DFT results

Formula & Case & Theory & Remark & Result \\
\hline
vacuum-separated ZrO2 (-111) slab containing 5 cation layers and constructed from the monoclinic structure (space group P21/c) & surface excess of 1 O per 44 Å² on each side, as peroxo species & one-shot HSE06 on r2SCAN+rVV10 orbitals and geometries & not checked against measurements; the k-mesh can miss a band edge & bulk-referenced electron affinity (average of the two surfaces) 2.79 eV \\
unsupported ZnO(110) film (NaCl structure, Fm-3m, 12 cation layers) & bare surfaces & one-shot HSE06 on r2SCAN+rVV10 orbitals and geometries & not checked against measurements; the k-mesh can miss a band edge & bulk-referenced electron affinity (average of the two surfaces) 3.89 eV \\
cubic HfO2 (111) slab model (space group P-43m, 3 cation layers, no substrate) & bare slab, symmetry preserved & one-shot HSE06 on r2SCAN+rVV10 orbitals and geometries & not checked against measurements; keeps its phase only while its symmetry is held; the k-mesh can miss a band edge & electron affinity from the bulk band edge for the surface with the higher vacuum level 2.34 eV; bulk-referenced electron affinity (lower-vacuum-level side) 2.31 eV \\
freestanding (11-20)-oriented α-Ga2O3 (corundum structure, R-3c) film 6 cation layers thick & hkl in the 5.0 × 5.0 × 13.4 Å cell setting, 4 H2O/39 Å² adsorbed on each face & r2SCAN+rVV10 & not checked against measurements; some molecules are loosely bound and turn easily; sensitive to the arrangement of H; the k-mesh can miss a band edge & electron affinity from the bulk band edge for the surface with the higher vacuum level 3.84 eV; bulk-referenced electron affinity (lower-vacuum-level side) 3.81 eV \\
freestanding Hf0.5Zr0.5O2 membrane with (110) faces and 2 cation layers, derived from the tetragonal P42/nmc polymorph & indexed with a = 3.6 Å, b = 3.6 Å, c = 5.2 Å, alternating Hf/Zr layers, coverage of 2 H2O per 26 Å² surface cell on each side & one-shot HSE06 on r2SCAN+rVV10 orbitals and geometries & not checked against measurements; sensitive to the arrangement of H; the k-mesh can miss a band edge & bulk-referenced electron affinity (average of the two surfaces) 0.58 eV \\
free-standing rutile (P42/mnm) TiO2(100) slab with 10 cation layers & bare surfaces & r2SCAN+rVV10 & not checked against measurements; the k-mesh can miss a band edge & electron affinity from the bulk band edge for the surface with the higher vacuum level 5.54 eV; bulk-referenced electron affinity (lower-vacuum-level side) 5.52 eV \\
unsupported w-AlN(10-10) film (P6_3mc, 6 cation layers) & 3x2 slab supercell without adsorbates & r2SCAN+rVV10 & not checked against measurements; the k-mesh can miss a band edge & bulk-referenced electron affinity (average of the two surfaces) 1.34 eV \\
unsupported MgO(100) film (NaCl structure, Fm-3m, 8 cation layers) & 2×2 slab, coverage of 2 HF per 35 Å² on each face & one-shot HSE06 on r2SCAN+rVV10 orbitals and geometries & not checked against measurements; sensitive to the arrangement of H; the k-mesh can miss a band edge & bulk-referenced electron affinity (average of the two surfaces) 0.76 eV \\
free-standing (0001) film of 4 cation layers cut from layered hexagonal (P63/mmc) GaN & 3.3 x 3.3 x 4.7 Å reference cell for hkl, uncovered surfaces & one-shot HSE06 on r2SCAN+rVV10 orbitals and geometries & not checked against measurements; the k-mesh can miss a band edge & electron affinity from the bulk band edge for the surface with the higher vacuum level 2.86 eV; bulk-referenced electron affinity (lower-vacuum-level side) 2.83 eV \\